DFT results

With r²SCAN+U+rVV10, we obtain for RbNiScCl6 [P312] an enthalpy of formation of -1.93 eV/atom.

With r2SCAN meta-GGA, we obtain for Sr2BiInO6 [P21/c] an enthalpy of formation of -2.15 eV/atom.

With r2SCAN meta-GGA, we obtain for Cu3TiS4 [P-43m] an enthalpy of formation of -0.74 eV/atom.

With r²SCAN+rVV10, we obtain for Hg2TcI8 [C2/m] an enthalpy of formation of -0.23 eV/atom.

With r2SCAN meta-GGA, we obtain for Sr3Ca12Mg [P4/mmm] an enthalpy of formation of 0.01 eV/atom.

Calculations on CaNi [Pnma] with r2SCAN meta-GGA yield an enthalpy of formation of -0.07 eV/atom.

Calculations on AlH5 [P2/m] with r²SCAN+rVV10 yield an enthalpy of formation of -0.02 eV/atom.

With r²SCAN+rVV10, we obtain for C7H10Cl3NO4 [P31] an enthalpy of formation of -0.50 eV/atom.

With r2SCAN meta-GGA, we obtain for Y5Fe2Ag2 [Cmce] an enthalpy of formation of -0.04 eV/atom.

Calculations on LiNi(SO4)2 [P1] with r²SCAN+U yield an enthalpy of formation of -1.53 eV/atom.

With r2SCAN meta-GGA, we obtain for UFe6Ga6 [Immm] an enthalpy of formation of -0.20 eV/atom.

Calculations on Zn3In5 [Cmmm] with r2SCAN meta-GGA yield an enthalpy of formation of 0.12 eV/atom.

Calculations on NaRhSi2O6 [C2/c] with r2SCAN meta-GGA yield an enthalpy of formation of -2.35 eV/atom.

With r2SCAN meta-GGA, we obtain for Ca8Ir2Pt [Cm] an enthalpy of formation of -0.39 eV/atom.

With r2SCAN meta-GGA, we obtain for RaSi2P2 [P42mc] an enthalpy of formation of -0.65 eV/atom.

With r2SCAN meta-GGA, we obtain for NaSmP4O12 [P21/c] an enthalpy of formation of -2.65 eV/atom.

With r²SCAN+rVV10, we obtain for Tl2MnGeTe4 [I-42m] an enthalpy of formation of -0.34 eV/atom.

With r2SCAN meta-GGA, we obtain for YPt2Sn [P21/m] an enthalpy of formation of -1.05 eV/atom.

With r2SCAN meta-GGA, we obtain for La2Au3Al [Fmmm] an enthalpy of formation of -0.84 eV/atom.

Calculations on LaPd3Al2 [Cmcm] with r2SCAN meta-GGA yield an enthalpy of formation of -0.91 eV/atom.

With r²SCAN+rVV10, we obtain for Fr2Ag2TiSe4 [C222] an enthalpy of formation of -1.08 eV/atom.

With r2SCAN meta-GGA, we obtain for Sr2Zn4In3Sn [P-4m2] an enthalpy of formation of -0.36 eV/atom.

Calculations on Y2Ni2In [Cmmm] with r2SCAN meta-GGA yield an enthalpy of formation of -0.54 eV/atom.

Calculations on Ba2MnTaO6 [C2/c] with r²SCAN+U yield an enthalpy of formation of -3.07 eV/atom.

With r2SCAN meta-GGA, we obtain for Ti2Pd3Au4 [C2/m] an enthalpy of formation of -0.47 eV/atom.

With r2SCAN meta-GGA, we obtain for TaNbIrPt [Pmmm] an enthalpy of formation of -0.68 eV/atom.

With r2SCAN meta-GGA, we obtain for ScZrZn2Ga2 [P-3m1] an enthalpy of formation of -0.57 eV/atom.

Calculations on KLi2AcBi2 [P-3m1] with r²SCAN+rVV10 yield an enthalpy of formation of -0.85 eV/atom.

Calculations on C7H6CdN4S2 [P21/c] with r²SCAN+rVV10 yield an enthalpy of formation of -0.01 eV/atom.

Calculations on Ac5U2S12 [C2/m] with r²SCAN+rVV10 yield an enthalpy of formation of -2.25 eV/atom.

With r²SCAN+rVV10, we obtain for Cs2N2Br [C2/m] an enthalpy of formation of -0.97 eV/atom.

Calculations on TlPb2NpBr8 [P2/m] with r²SCAN+rVV10 yield an enthalpy of formation of -1.27 eV/atom.